DFT results

ordered CdTe0.25Se0.75 (Pmm2, orthorhombic); AMSET without the carriers' screening of phonons (r²SCAN's bands fitted to HSE06's, with spin-orbit coupling); n-type carrier mobility at 900 K computed with AMSET: 109 cm2/V·s; maximum n-type power factor at 900 K (AMSET): 4.4 μW/(cm K²); Seebeck coefficient calculated with AMSET at 900 K and an electron concentration of 10¹⁹ cm⁻³: -176 μV K⁻¹; maximum n-type thermoelectric figure of merit at 900 K for an assumed κL: 0.32; AMSET electron mobility along the second-best axis at 900 K: 109 cm2/V·s; Fröhlich scattering rate for electrons in the pristine material at 900 K: 113.1 per ps
Zr2Co (I4/mcm), (310) surface; r2SCAN; surface energy: 1.90 J m-2
Sr2NiMoO6 (strontium nickel molybdenum oxide) (I4/m, tetragonal); r2SCAN; total magnetic moment per atom: 0.00 μB/atom
TiV2GaC2 (titanium vanadium gallium carbide) (P63/mmc, hexagonal), (10-10) facet; r2SCAN; surface energy: 2.10 J m-2
(110) LaSiTe3 surface (P21/c, monoclinic); r2SCAN; surface energy: 0.39 J m-2
Hg3(AsO4)2 (R-3m); HSE06; calculated Eg: 1.42 eV
Ba5Si8O21 (C2/c); r²SCAN0; calculated Eg: 7.39 eV
Ti4Al intermetallic (Imma, orthorhombic), (121) facet; r2SCAN; electron work function: 3.99 eV